Experiment gives undoped CuGaSe2 (chalcopyrite, I-42d) a band gap of 1.67 eV (direct). Mercury substituting for gallium (HgGa) in chalcopyrite CuGaSe2 in I-42d (1/8 substitution) was studied in HSE06, where its computed largest energy gap near the Fermi level equals 1.199 eV and its computed energy gap between occupied and unoccupied states equals 0.000 eV.
Within HSE06, Ba2FeNbO6 in Fm-3m (remark: not the ground state) is found to have a computed largest energy gap near the Fermi level of 2.718 eV, a computed energy gap between occupied and unoccupied states of 2.718 eV and a maximum site-projected spin moment of 4.213 μB.
Sc3Se2S in Immm was studied in WC (remark: doubtful: it includes the strain energy of another functional's geometry), where its formation energy equals -1.80 eV per atom.
Within rSCAN, a neutral vacancy on the aluminum sublattice (VAl) in Pt7Al in Fm-3m (supercell size: 32 atoms) is found to have a D(E) averaged from about 0.4 eV below to about 0.4 eV above EF of 0.981 states/eV per atom.
A neutral vacancy on the selenium sublattice (VSe) in Rb5RhSeO2 in P4/mmm (36-atom simulation cell, with respect to the elemental phases) was studied in HSE06 (remark: doubtful: it includes the strain energy of another functional's geometry), where its E_form equals 4.21 eV.
A neutral vacancy on the tantalum sublattice (VTa) in TaRu3 in P63/mmc (supercell size: 24 atoms) was studied in HSE06, where its D(E) averaged from about 0.4 eV below to about 0.4 eV above EF equals 0.845 states/eV per atom.
SrAg2Zn2(100) in P4/nmm (8.9 Å thick film) was studied in r2SCAN, where its work function Φ equals 3.43 eV.
Mg2Co3Ga in P63/mmc was studied in HSE06, where its D(E) averaged from about 0.4 eV below to about 0.4 eV above EF equals 0.368 states/eV per atom, its degree of spin polarisation around EF equals -23.94 % and its maximum site-projected spin moment equals 1.826 μB.